The etch step (*CH2)2(*O)SiF + H(g) → (*CH2)2SiF• + *OH (H• breaking the Si-O back bond, from the O side; CH2 in place of two of the site's O neighbours) on (101) surface of α-cristobalite SiO2 with a single-silanol density of 4.9 nm⁻² (1.63 nm² surface cell) was studied in transition-state theory on rev-vdW-DF2//r2SCAN+rVV10 (remark: r2SCAN+rVV10 missed its lab check on barriers; a lower path may exist; semilocal DFT tends to lower or remove radicals' barriers), where its base-10 logarithm of the reaction rate in s⁻¹ per unoccupied site, starting from the gaseous reactant at 1 Torr and 25 °C equals -17.1, its base-10 logarithm of the reaction rate in s⁻¹ per unoccupied site, starting from the gaseous reactant at 1 Torr and 250 °C equals -7.5 and its base-10 logarithm of the reaction rate in s⁻¹ per unoccupied site, starting from the gaseous reactant at 1 Torr and 600 °C equals -2.4.